DFT results

transition-state theory on r2SCAN+rVV10 predicts that one NH3 molecule in PSG with a cation fraction P/(P + Si) of 1/9 (model Si32P4O74) (at one cell's bottleneck, in a ring of 8 Si, 1 P and 9 O atoms, centred 1.62 Å from the nearest atom of the undisturbed glass, closest contact N to Si 1.88 Å) (remark: not checked against measurements; the glass is a bond-switching model; may hold only below about 10^3 Pa; a lower path may be missing; uncertain by an order of magnitude or more; a real film may be far more permeable) has a decimal logarithm of the permeability P (mol m⁻¹ s⁻¹ Pa⁻¹) of that simulation cell in the dilute-gas limit at 25 °C of -24.1. transition-state theory on r2SCAN+rVV10 predicts that one Kr atom in BPSG with an atomic ratio B:P:Si = 3:2:14 (modeled as Si28B6P4O75) (at one cell's bottleneck, in a ring of 7 Si, 1 B and 8 O atoms, centred 1.66 Å from the nearest atom of the undisturbed glass, closest contact Kr to B 2.58 Å) (remark: not checked against measurements; the glass is a bond-switching model; uncertain by an order of magnitude or more; a real film may be far more permeable) has a decimal logarithm of the permeability P (mol m⁻¹ s⁻¹ Pa⁻¹) of that simulation cell in the dilute-gas limit at 25 °C of -53.9, a decimal logarithm of the permeability P (mol m⁻¹ s⁻¹ Pa⁻¹) of that simulation cell in the dilute-gas limit at 200 °C of -39.3, a decimal logarithm of the permeability P (mol m⁻¹ s⁻¹ Pa⁻¹) of that simulation cell in the dilute-gas limit at 400 °C of -31.9 and a decimal logarithm of the permeability P (mol m⁻¹ s⁻¹ Pa⁻¹) of that simulation cell in the dilute-gas limit at 900 °C of -24.3. transition-state theory on r2SCAN+rVV10 gives one H2O molecule in amorphous SiO2 (at one cell's bottleneck, in a ring of 11 Si and 11 O atoms, centred 2.18 Å from the nearest atom of the undisturbed glass, closest contact H to O 1.71 Å) (remark: this method missed its lab check on average over such films; a learned potential made the glass; may hold only below about 10^5 Pa; a lower path may be missing; the top is approximate, as no saddle converged; uncertain by an order of magnitude or more; a real film may be far more permeable) a decimal logarithm of the permeability P (mol m⁻¹ s⁻¹ Pa⁻¹) of that simulation cell in the dilute-gas limit at 25 °C of -18.7. transition-state theory on r2SCAN+rVV10 predicts that one H2O molecule in hydrogenated a-C containing 36 atom % H (C96H54 supercell) (at one cell's bottleneck, in a ring of 21 C atoms, centred 1.31 Å from the nearest atom of the undisturbed glass, closest contact H to C 1.73 Å) (remark: not checked against measurements; the glass is a bond-switching model; may hold only below about 10^3 Pa; for the intact gas, which may also react with the glass; uncertain by an order of magnitude or more; a real film may be far more permeable) has a decimal logarithm of the permeability P (mol m⁻¹ s⁻¹ Pa⁻¹) of that simulation cell in the dilute-gas limit at 25 °C of -30.6.